First-principles data

According to PBEsol+D3(BJ), In4AlGaAs4Sb2 (P1) (remark: doubtful: it includes the strain energy of another functional's geometry) has a ΔH_mix relative to In2AlAs2Sb (Cm) and In2GaAs2Sb (Cm) of 0.077 meV atom⁻¹.